Simulation summary

Calculations on rock-salt BiY in Fm-3m with r2SCAN+rVV10 yield a reflectivity at 450 nm of 41 %, a reflectivity at 550 nm of 41 %, a reflectivity at 633 nm of 41 % and a reflectivity at 650 nm of 41 %. Calculations on tetragonal ZnNi2Fe in I4/mmm with r²SCAN yield a reflectivity at 450 nm of 65 %, a reflectivity at 550 nm of 63 %, a reflectivity at 633 nm of 61 % and a reflectivity at 650 nm of 60 %. Calculations on monoclinic Ti2GeSi in P21/m with r²SCAN yield a reflectivity at 450 nm of 43 %, a reflectivity at 550 nm of 49 %, a reflectivity at 633 nm of 52 % and a reflectivity at 650 nm of 52 %. With r²SCAN, we obtain for orthorhombic InPd8Ge2 in Immm a reflectivity at 450 nm of 57 %, a reflectivity at 550 nm of 62 %, a reflectivity at 633 nm of 63 % and a reflectivity at 650 nm of 63 %. Calculations on tetragonal Pt3NiCa2Sb4 in P-4m2 with r²SCAN yield a reflectivity at 450 nm of 40 %, a reflectivity at 550 nm of 42 %, a reflectivity at 633 nm of 50 % and a reflectivity at 650 nm of 52 %. With r²SCAN, we obtain for cubic TlEr in Pm-3m a reflectivity at 450 nm of 66 %, a reflectivity at 550 nm of 63 %, a reflectivity at 633 nm of 62 % and a reflectivity at 650 nm of 61 %. Calculations on tetragonal Ga7IrCa2 in P-4m2 with r²SCAN yield a reflectivity at 450 nm of 61 %, a reflectivity at 550 nm of 60 %, a reflectivity at 633 nm of 61 % and a reflectivity at 650 nm of 59 %. With r²SCAN, we obtain for hexagonal Zn3PtRh2Zr3 in P-62m a reflectivity at 450 nm of 52 %, a reflectivity at 550 nm of 54 %, a reflectivity at 633 nm of 53 % and a reflectivity at 650 nm of 53 %. Calculations on orthorhombic AlAu3Mg2 in Cmmm with r²SCAN yield a reflectivity at 450 nm of 84 %, a reflectivity at 550 nm of 84 %, a reflectivity at 633 nm of 81 % and a reflectivity at 650 nm of 80 %. With r²SCAN, we obtain for Ca2CuAl in Amm2 a reflectivity at 450 nm of 61 %, a reflectivity at 550 nm of 60 %, a reflectivity at 633 nm of 64 % and a reflectivity at 650 nm of 67 %. Calculations on tetragonal AuY2O4 in I4/mmm with r²SCAN yield a reflectivity at 450 nm of 10 %, a reflectivity at 550 nm of 5 %, a reflectivity at 633 nm of 51 % and a reflectivity at 650 nm of 55 %. With r²SCAN, we obtain for TiRh4Zn3 in I4/mmm a reflectivity at 450 nm of 57 %, a reflectivity at 550 nm of 54 %, a reflectivity at 633 nm of 54 % and a reflectivity at 650 nm of 54 %.